InGaS3 (space group Cmc21), (010) surface, ending in S over S and Ga, from the bulk band edges by r²SCAN+rVV10 => ionization energy 7.0 eV
Sr2ZnGe2O7 (space group P-421m), (110) surface, ending in Sr over 2 O, from the bulk band edges by HSE06 => ionization energy 6.6 eV
monoclinic barium dicarbide (space group C2/c), (111) slab, outermost layer C, subsurface Ba, from the bulk band edges by HSE06 => ionization energy 5.5 eV
trigonal Ba2Mg12Sn7 intermetallic (space group P-3), (11-20) slab, outermost layer a half-occupied layer of Ba2Sn, subsurface Mg, from the bulk band edges by r2SCAN => ionization energy 3.0 eV
monoclinic strontium gallium arsenide Sr3Ga2As4 (space group C2/c), (110) slab, outermost layer a half-occupied layer of Sr, subsurface As, from the bulk band edges by HSE06 => ionization energy 3.2 eV
cubic copper(I) tetracyanoborate (space group P-43m), (211) slab, outermost layer 2 N, subsurface 2 C (out of 3 C), CuBCN and 2 N, from the bulk band edges by HSE06 => ionization energy 8.5 eV
hexagonal samarium iron aluminum sulfide Sm3FeAlS7 (space group P63), (10-10) slab, outermost layer a half-occupied layer of Fe, subsurface 2 S, from the bulk band edges by r2SCAN (remark: 4f levels left out) => ionization energy 5.1 eV
Bi2AsS2 (space group C2/m), (20-1) surface, ending in Bi over S, from the bulk band edges by r²SCAN+rVV10 => ionization energy 4.2 eV